## gaseous BMe2(NH2)⁺, doublet, cation of: aminodimethylborane
ωB97X-D3(BJ) results
E_ZPE: 2.750 eV

## a-InGaZnO4 (cooling rate 270 K/ps), O atom (bonded to 3 In and 1 Zn; 3.68 Å from the defect) at interstitial H (charge -1; as a hydroxyl; nearest metals Ga at 2.2 Å, In at 2.6 Å, In at 2.6 Å, Zn at 2.9 Å and In at 3.4 Å)
LAK on r2SCAN geometries results
remark: such values missed their lab check; a learned potential made the glass; it may ionize in a larger cell; metals trap two of the electrons, and in HSE06 such forms are almost never as stable as charge +1; the sign means little, as η is near 1
¹⁷O C_Q: -2.24 MHz

## adsorbate-free Mo(110) surface, ordered monolayer of the phosphonic acid C18H39O3P (R-PO(OH)2 → RPO3H* + ½ H2, R = octadecyl)
r2SCAN+rVV10 on rev-vdW-DF2 geometries results
remark: not checked against measurements; a small difference, which magnifies errors
incremental reaction energy per added molecule (3.58 → 4.09 nm⁻², negative if exothermic): -5.4 eV
incremental reaction energy per added molecule (4.09 → 4.77 nm⁻², negative if exothermic): -5.4 eV

## one H substituting for O in amorphous In-Ga-Zn oxide (In:Ga:Zn = 1:2:1), EF at the CBM, chemical potentials referenced to ½O2 and ½H2
HSE06 (relaxed in HSE06) results
remark: a learned potential made the glass; not checked against measurements; some of its traps are shallow in r2SCAN, and may ionise in a larger cell
SD of E_form over sites (charge state -1): 0.52 eV

## reaction Ir(Cp)* + O* → Ir* + cyclo[CH(O)CHCHCHCH]* on Ir(111)
harmonic transition-state theory on RPBE//rev-vdW-DF2 results
remark: the saddle is only one stage's, and another may be higher; a much lower path may exist; DFT didn't follow the whole path
log10 of the forward rate constant in site⁻¹ s⁻¹ at 200 °C and unit coverages: -22.7
log10 of the forward rate constant in site⁻¹ s⁻¹ at 300 °C and unit coverages: -16.9
log10 of the forward rate constant in site⁻¹ s⁻¹ at 400 °C and unit coverages: -12.8
log10 of the site-normalized backward rate constant in s⁻¹ at unit coverages, 300 °C: -0.3

## single gas-phase pair of neutral C and Ba atoms, most stable electronic state found, E = 0 for the dissociated atoms
scalar-relativistic Hartree-Fock results
remark: not checked against measurements
energy relative to the separated atoms at R = 1 Å: 67.95 eV
energy relative to the separated atoms at R = 1.1 Å: 42.85 eV
energy relative to the separated atoms at R = 1.2 Å: 26.84 eV
energy relative to the separated atoms at R = 1.3 Å: 16.87 eV
energy relative to the separated atoms at R = 1.4 Å: 10.71 eV
energy relative to the separated atoms at R = 1.5 Å: 6.877 eV

## unsupported 5-cation-layer (111) slab cleaved from ferroelectric o-HfO2 (Pca21), polar axis along c, 2 O per surface replaced by 2 F each, per 45 Å² cell
r2SCAN+rVV10 results
remark: not checked against measurements; it may have no barrier to the lower form; only metastable; the k-mesh can miss a band edge
ionization energy I at the face with positive polarization charge: 7.50 eV
IE of the P⁻ face: 9.15 eV
electron affinity of the positive polar surface: 3.81 eV
Eea (negatively polarised face): 5.46 eV
computed band gap Eg (counting any surface states): 3.69 eV

## amorphous-phase SiO2, θ(F) = 4.1 nm⁻², ligand transfer F* + SiHCl(CH3)2 → Cl* + SiHF(CH3)2, which hands Cl to a top Si atom (originally bonded to 3 O and 1 F), A = 1.45 nm² per surface cell
r2SCAN+rVV10 results
remark: one patch of a glass that a learned potential made
Cl-Si separation at the saddle point (bond formed in the reaction): 2.17 Å
Si-F separation at the saddle point (bond formed in the reaction): 2.00 Å
Si-Cl separation at the saddle point (bond broken in the reaction): 2.44 Å
F-Si separation at the saddle point (bond broken in the reaction): 1.83 Å
lower bound on the barrier's imaginary frequency along the reaction coordinate at the transition state: 162 cm⁻¹